Simulation summary

Formula & Symmetry & Case & Functional & Remark & Result \\
\hline
MnNi3S4 & P-43m & - & GGA-PBEsol & without LO-TO splitting & highest Γ-point phonon frequency 437 cm⁻¹ \\
β-acetonitrile (C2H3N) & - & - & r2SCAN+D3(BJ) & doubtful & direction-averaged hole mass m_h (harmonic mean) 1.846 mₑ \\
Sr2Mo2CP2 & C2/m & -1% biaxial strain in the (100) plane & r²SCAN & - & cell volume per atom 20 Å3/atom \\
ZrIn6 & Fm-3m & - & PET-MAD-S 1.6 (machine-learned potential) & - & lowest zone-center optical phonon frequency (negative if imaginary) 21.37 cm⁻¹ \\
BaLa2O4 & Cmcm & +0.75% uniaxial strain along [100] & r²SCAN & - & CBM effective mass 0.75 mₑ \\
WPd2Au & R-3m & - & PET-MAD-S 1.6 (machine-learned potential) & without LO-TO splitting & highest Γ-point phonon frequency 205 cm⁻¹ \\
Au2CuPbTe4 & I-42m & - & r2SCAN+SOC & - & formation energy -0.1 eV atom⁻¹ \\
Mg2HfTiN4 & P1 & - & GGA-PBEsol & doubtful: the cells may differ in a second way, such as a distortion that only some of them made, so their differences needn't come from the stated change & direction-averaged hole mass m_h (harmonic mean) 1.488 mₑ; relative energy vs. P2/m ordering -4.972 meV atom⁻¹ \\